First-principles data

MgCdZn3O5 (space group R3m), biaxially strained by -1.5% in the (10-10) plane; SevenNet-l3i5+D3(BJ) (machine-learned potential); volume: 12.8 Å³/atom
VF2 (space group P42/mnm), -1% biaxial strain in the (001) plane; PBE+U; effective mass of electrons: 0.55 m_e